Calculated properties

w-aluminum nitride, Y_Al-V_Al pair, charge 0, spin 3/2, about Cs symmetry, nucleus: Al with 4 N at 1.82 to 1.89 Å, 3.19 Å from the atom with the most spin, mean of 2 alike
functional: HSE06
remark: the isotropic part lacks core polarization
aluminum-27 A-tensor principal value closest to zero: -8.18 MHz
principal ²⁷Al hyperfine coupling of second-largest magnitude: -9.12 MHz
largest-magnitude principal value of the ²⁷Al hyperfine tensor: -9.53 MHz